First-principles data

Compound	Space group	System	Method	Remark	Result
GaAl2PAs2	P3m1	(0001) in-plane biaxial strain of +2%	PBE0@PBE	-	calculated smallest direct gap 2.548 eV
CoPt2Cu2	R3m	-3% strain applied along the [11-20] axis	PBEsol	-	lattice constant c 31.82 Å; density 14.98 g/cm³; mean distance to the nearest neighbour 2.544 Å; shortest distance from Pt to its first shell of neighbours 2.585 Å; longest distance from Pt to its first shell of neighbours 2.665 Å; mean transverse strain 0.908 %
ordered W0.5Mo0.5Te2	P-6m2	-	r²SCAN+rVV10	-	volume 25.8 Å³/atom
FeI2	-	two-dimensional crystal	HSE03	doubtful: this k-mesh is coarse for a metal	work function 5.20 eV